Simulation summary

compound & system & functional & remark & result \\
\hline
free-standing HfO$_2$ slab (parent phase: polar orthorhombic Pca21, orientation: (011), cation layers: 8) & polarized along c, with F⁻ adsorbates on the positive surface and fluorine substituted for oxygen on the negative, each at a coverage of 2 per 37 Å² & r2SCAN+rVV10 & not checked against measurements; it may have no barrier to the lower form; only metastable & mean bond distance from O to its 3 nearest-neighbor cations at the surface the polarization points away from 2.12 Å; average net Bader charge of O with 3 cation neighbors at the P− surface -1.29 e \\
a free-standing (111) film of 5 cation layers cut from polar orthorhombic (Pca21) ZrO2 & polar axis c, with 5 H2O taken up on each face per 46 Å² cell & r2SCAN+rVV10 & not checked against measurements & mean bond distance from O to its 3 nearest-neighbor cations at the surface the polarization points away from 2.12 Å; average net Bader charge of O with 3 cation neighbors at the P− surface -1.32 e; mean bond distance from O to its 4 nearest-neighbor cations at the surface the polarization points away from 2.19 Å; average net Bader charge of O with 4 cation neighbors at the P− surface -1.35 e; average bond length of OH coordinated to 1 cation on the negatively polarized surface 2.07 Å; average Bader charge q$_B$ of OH attached to 1 cation on the negatively polarised face -0.67 e \\
m-Hf$_{0.5}$Zr$_{0.5}$O$_2$ ($\bar{1}$11) slab in vacuum (P21/c, 8 cation layers) & alternating Hf/Zr layers, 4 substitution(s) of 2 F for one O per 44 Å² cell on each side & r2SCAN+rVV10 & not checked against measurements & average bond length of 3-fold coordinated O at the surface with the lower vacuum level 2.06 Å; average Bader charge Q$_B$ of oxygen with 3 neighbouring cations at the face where the vacuum level is lower -1.25 e; average bond length of 4-fold coordinated O at the surface with the lower vacuum level 2.20 Å; average Bader charge Q$_B$ of oxygen with 4 neighbouring cations at the face where the vacuum level is lower -1.33 e \\